We ran r2SCAN meta-GGA on an N dangling bond (backed by two Si) near the interface of SiO2 on Si3N4 (2.9 Å into the amorphous Si3N4 from interface 2) (remark: one site in one model; shallow levels aren't counted) and found that its thermodynamically stable charge state with E_F at the valence band maximum of amorphous Si3N4 is 0.00 e and its thermodynamically stable charge state for E_F at the a-Si3N4 CBM is -1 e.